| Compound | Symmetry | Theory | Result |
|---|---|---|---|
| TaNbN2 | Pmm2 | r²SCAN | average DOS within approximately ±0.2 eV of the Fermi level 0.039 states/eV per atom |
| trigonal K3NaCr2O8 | - | HSE | theoretical lowest direct bandgap 4.342 eV |
| TaMoS2Te2 | P-6m2 | GGA-PBE | theoretical VBM–CBM gap 0.0 eV |
| Pb6ZnSe7 | R-3m | GFN1-xTB (tight binding) | Hill shear modulus 15.44 GPa; modulus of elasticity (Hill average) 43.16 GPa; elastic tensor component C11 95.48 GPa; elastic tensor component C12 60.60 GPa; elastic tensor component C13 58.02 GPa; elastic tensor component C33 92.28 GPa |